Formula & Space group & Theory & Width of the photon-energy range with hyperbolic dispersion [eV] & Average interband contribution to Im(ε) in the 800–2500 nm range \\
\hline
monoclinic Hf4PS5 & C2/m, No. 12 & r2SCAN meta-GGA & 0.57 & 7.5 \\
orthorhombic La3Cu4Ga4 & Immm, No. 71 & r2SCAN meta-GGA & 0.00 & 40 \\